[LDA] triclinic CuIn2Se3Cl (space group P1, No. 1), neutral Cu vacancy (V_Cu), 35-atom cell, from the pure elements (remark: doubtful: it includes the strain energy of another functional's geometry): defect formation energy = 1.06 eV
[HSE06] TaCo3 (space group P63/mmc), (0001) surface, 8.2 Å film: density of states N(E) averaged over approximately EF ± 0.2 eV = 0.184 states/eV per atom, spin polarisation of the electronic states near the Fermi level = -23.88 %, maximum atom-resolved spin moment = 1.612 Bohr magnetons
[MGGAC] monoclinic WMo2S5Te (space group Cm, No. 8), nanosheet, 1 layer (remark: doubtful): electron affinity = 3.97 eV
[HSE06+D3(BJ)] TiCl2 (space group R3m), sheet, 3 layers: IP = 4.51 eV
[HSE06] (010) orthorhombic K2AuCoO4 surface (space group Amm2, No. 38), 8.8 Å film: nearest-neighbor distance averaged over all atoms = 2.040 Å, slab thickness d between the centres of the outermost atoms = 6.638 Å, separation of the closest pair of atoms = 1.817 Å
[PBEsol] tetragonal Y2Cu4AlGe3 (space group P-4m2, No. 115): density of states N(E) averaged over approximately EF ± 0.4 eV = 0.326 states/eV per atom
[PBEsol] monoclinic TaW2 (space group C2/m, No. 12): density of states N(E) averaged over approximately EF ± 0.2 eV = 0.403 states/eV per atom
[r2SCAN] (110) cubic VRuIrGa surface (space group F-43m, No. 216), 6.4 Å film: magnetic moment = 0.00 μB per atom
[PBEsol] HfTiPt2Se8, Nb substituting for Pt (site 1 of 2) in a sheet, 1 in 4: total magnetization of the cell = 1 Bohr magnetons, maximum atom-resolved spin moment = 0.312 Bohr magnetons
[r2SCAN] yuanjiangite (AuSn), Pt at the Au position (Pt_Au), 1 in 16: ΔE_sub = -0.86 eV
[r2SCAN] cubic Sc2PdAg (space group Fm-3m, No. 225): mean atomic volume = 18.8 Å^3/atom
[LDA] In3Te (space group Pnma), (001) surface, 12.9 Å film: vacuum work function = 4.14 eV
[PBEsol] tetragonal Y2CoPtC (space group P4/mmm, No. 123), Cu at the Co position (Cu_Co), 1 in 6: ΔE_sub = 0.81 eV
[PET-OMAD-S (machine-learned potential)] (100) orthorhombic Mg5La6Ag surface (space group Cmmm, No. 65), 8.2 Å film: γ_surf = 0.65 J m-2
[HSE06] tetragonal SrCaCu2F8 (space group I-4, No. 82), neutral interstitial Li atom (Li_i), 24-atom cell (remark: doubtful): calculated width of the largest electronic gap close to EF = 3.056 eV
[r2SCAN] alpha-Ga2O3 (space group R-3c), (0001) surface, 4.5 Å film: IP = 6.31 eV